*SiBr2Cl → *SiBr2 + *Cl on Mo3Si(110) (Si-terminated) by optB88-vdW//rev-vdW-DF2 (remark: not checked against measurements) -> reaction energy (each species adsorbed separately) 0.20 eV
silicon-rich hydrogenated amorphous silicon nitride (SiN:H) with 13% H (modelled as Si52N56H16), reaction Si-N + H2O → Si-OH + H-N of one molecule with one Si-N bond, at one 1.78 Å bond picked for a low transition state, with the attacked Si bonded to 3 N and 1 Si, and the leaving N to 3 Si at angles of 103° and 113° to the bond by rev-vdW-DF2 on r2SCAN+rVV10 geometries (remark: the same calculation in r2SCAN+rVV10 missed its lab check on reaction energies; the glass is a bond-switching model) -> reaction energy (from the free gas and the empty glass, negative if favourable) -0.76 eV
decomposition of surface-bound RuO(OH) to surface-bound RuO2 and hydrogen adatom on Ru(10-11) by RPBE//rev-vdW-DF2 (remark: this method puts whole depositions too far uphill) -> reaction energy (each species adsorbed separately) -0.21 eV
(2×1)-reconstructed Si(100) carrying one H on every dimer atom, etch step (*Ge)2(*GeH)SiH + H(g) → (*Ge)2SiH2 + *GeH• (H• breaking the Si-Ge dimer bond, from the Si side; Ge in place of three of the site's Si neighbours), 1.18 nm² cell by HSE06-D3(BJ)//r2SCAN+rVV10 (remark: not checked against measurements) -> reaction energy (from the separated reactants to the product) -1.37 eV
amorphous InGaZnO4 surface bearing 6.9 OH groups per nm², reaction HfCl4 → HfCl3* + Cl* at a full inhibitor layer of aniline (bound by aniline + OH* → C6H6N* + H2O; 4.3 per nm²), 1.16 nm² cell by r2SCAN+rVV10 (remark: not checked against measurements; one patch of a glass that a learned potential made; the slab has a lower form) -> reaction energy (from the separated reactants to the adsorbed products) 0.12 eV
*CH2CN → *CHCN + *H on CoSi2(111) (Si-terminated) by optB88-vdW//rev-vdW-DF2 (remark: not checked against measurements) -> reaction energy (each species adsorbed separately) 0.17 eV
reaction H2* + Cl* → HCl* + H* on Si-terminated tetragonal MoSi2(112) by RPBE//rev-vdW-DF2 (remark: not checked against measurements) -> reaction energy (each species adsorbed separately) 0.77 eV
clean TiN(100) surface, reaction Mo(MeCp)(CO)2(NO) → O* + C8H7MoNO2* (Mo(MeCp)(CO)2(NO) = dicarbonyl(methylcyclopentadienyl)(nitrosyl)molybdenum) at a full inhibitor layer of acetylacetone (enol) (bound by Hacac → C5H7O2* + ½ H2; 3.4 per nm²), less one molecule per cell,, 1.78 nm² cell by r2SCAN+rVV10 (remark: not checked against measurements) -> reaction energy (from the separated reactants to the adsorbed products) -3.27 eV